Calculations on In2Ti4N3 in R-3m with LDA yield a mean atomic volume of 13 Å3/atom.

With r2SCAN+rVV10, we obtain for germanium selenide in Cmcm a calculated band gap of 0.5 eV. In experiments on GeSe (orthorhombic), the band gap is 1.2 eV (approximate value).

Calculations on K2Pd3Ge3 in P4/nmm with a learned potential, on slabs that it relaxed and DFT didn't yield an area-weighted surface energy of the Wulff shape (MLIP-relaxed slabs, no DFT relaxation) of 0.38 J/m², a percentage area of the dominant form in the equilibrium habit, from slabs optimised with a machine-learned interatomic potential and not DFT of 65 %, a flatness of the Wulff construction from slabs optimized with a machine-learned interatomic potential and not with DFT of 3.81, a Wulff shape elongation (MLIP-relaxed slabs, no DFT relaxation) of 1 and a Wulff shape sphericity (MLIP-relaxed slabs, no DFT relaxation) of 0.69.

With r2SCAN, we obtain for Ba₃Y₂F₁₂ in P4/mbm a magnetic moment of 0.0 μ_B/atom.

Calculations on GeSb7 in Pm with r2SCAN yield a mean atomic volume of 31 Å3/atom.

With r2SCAN+U, we obtain for Ca₇BeMn₈Te₈O₄₈ in P3 a formation energy per atom of -2.0 eV atom⁻¹.

Calculations on CuAlTeS in Cc with B3LYP yield a calculated smallest valence-to-conduction band separation at the same k-point of 2.66 eV, a calculated band gap including spin-orbit coupling of 2.60 eV, a theoretical density of 4.36 g/cm3 and a formation energy with respect to competing phases of 49 meV/atom.

Calculations on Rb15In7Ir8O30 in C2/m with r2SCAN yield a formation energy per atom of -1.4 eV atom⁻¹.

With r2SCAN, we obtain for NiIrP in P4/nmm a formation energy per atom of -0.5 eV atom⁻¹.

Calculations on TaO(AsO₄) in P2₁/c with an optimally tuned hybrid (PBE-based) yield a SR exact-exchange weight from optimal tuning of 23.9 % and a second central moment of the Wannier function used in the tuning procedure of 1.11 Å².

With r2SCAN, we obtain for MnPd₆Pb in R3̄m a theoretical density of 11.76 g/cm3, a formation energy with respect to competing phases of 23 meV/atom, an E_coh per atom of 4.15 eV atom⁻¹ and a D(E_F) of 0.65 per eV per atom.

Calculations on ZnGaIO₆ in P321 with r2SCAN+rVV10 yield a theoretical density of 6.20 g/cm3, a formation energy with respect to competing phases of -27 meV/atom and an E_coh per atom of 3.77 eV atom⁻¹.

Calculations on Mn2CrMo2O12 in Pbcn with HSE06 yield a calculated smallest valence-to-conduction band separation at the same k-point of 2.25 eV.

With r2SCAN, we obtain for Hᵢ in L21 Ru₂TiGa a H binding energy (one added atom) of -0.10 eV, a ΔV on adding one H atom of 3.3 Å^3 and a difference in total cell magnetic moment (with minus without one interstitial H atom) of 0.00 μB.

Calculations on ZrCo₂Si₂ in P4/nmm with r2SCAN yield a calculated band gap of 0.0 eV.

Calculations on Ag3ReO4Te in P213 with an optimally tuned hybrid (PBE-based) yield a SR exact-exchange weight from optimal tuning of 27.4 % and a second central moment of the Wannier function used in the tuning procedure of 3.71 Å².

With r2SCAN+rVV10, we obtain for V₃Ru₈Al₃Sn₂(2 1 1) surface in Pm3̄m a work function φ of 4.5 eV.

With r2SCAN, we obtain for LiW₃O₉F in Cc a mean atomic volume of 13 Å3/atom.

With r2SCAN, we obtain for KNa₂AuO₂ in Pnnm a magnetic moment of 0.0 μ_B/atom.

With r2SCAN, we obtain for LiIrAl₂(1 1 0) surface in Fm3̄m a surface energy γ of 1.5 J/m².

Calculations on Ti₃Hg₂C₂ in R3̄m with r2SCAN yield a rigidity modulus of 71 GPa and a Young's modulus of elasticity of 182 GPa.

Calculations on Cs₃Ca₂F₇ in P4/mmm with r2SCAN+rVV10 yield a theoretical density of 4.28 g/cm3, a formation energy with respect to competing phases of 0 meV/atom and an E_coh per atom of 4.73 eV atom⁻¹.

Calculations on Tl₂GeO₃(1 1 0) surface in Cmc2₁ with r2SCAN (remark: perhaps lowered by a distortion) yield a surface energy γ of 0.1 J/m².

With r2SCAN, we obtain for CaCdO₂ in R3̄m a rigidity modulus of 60 GPa and a Young's modulus of elasticity of 156 GPa.